According to optPBE-vdW, SnZnSe2 [Pmmn] (remark: doubtful) has an Im(ñ) at 589 nm of 2.342.